Calculated properties

SrCo2P2 in P3221 by SevenNet-l3i5 (machine-learned potential) (remark: without LO-TO splitting) → highest zone-center phonon 387 cm⁻¹
AcRhH6 in #166, -2% equibiaxial strain in (0001) by HSE06 hybrid DFT (remark: without LO-TO splitting) → highest zone-center phonon 2024 cm⁻¹